Calculated properties

a mean-field microkinetic model on r²SCAN+rVV10//rev-vdW-DF2 (worse than guessing on published processes) run on thermal ALD of RhSi on Si-terminated MnP-type RhSi(011) (axes b < a < c) from RhH(PF3)4, then SiH3CH3, doses: 10 Pa for 2 s then 100 Pa for 10 s, with 5 s purges (remark: this model missed its lab check; growth from the precursor alone may be false; saturation is unsure, as dense layers rebuild the surface; no growth of RhSi, with solid C favoured; that may be false, as this functional puts deposition too far uphill; not yet steady) finished: net Rh GPC at 300 °C = 0.069 atoms/nm², net Si GPC at 300 °C = 0.092 atoms/nm²
a mean-field microkinetic model on optB88-vdW//rev-vdW-DF2 (worse than guessing on published processes) run on thermal atomic layer deposition of rhodium on Rh(211) from cyclopentadienylbis(ethylene)rhodium(I) with N2H4 as the co-reactant, doses: 10 Pa for 2 s then 100 Pa for 10 s, with 5 s purges (remark: this model missed its lab check; every site acts as a step edge in the model; the precursor already loosens a ligand as it lands; the model has no sink for the precursor's carbon, so any that stays limits growth; self-limited growth) finished: net Rh GPC at 400 °C = 2.0 atoms/nm²